DFT results

Q: What does HSE06 on r²SCAN geometries give for W-doped Zn₂SnO₄ (P₄₁₂₂), 12.5% W_Zn, 3.1×10²¹ cm⁻³ (dopants: neutral and periodic, site neighbors: 6 O, lattice: undoped r2SCAN, site symmetry: 2, SOC: off) (remark: not checked against measurements)?
A: The EF relative to the CB edge (undoped host, rigid bands, equal number of added electrons) is 1.938 eV and the N(EF) of the undoped host with rigid bands filled to the same electron concentration is 3.4e+21 per eV per cm³.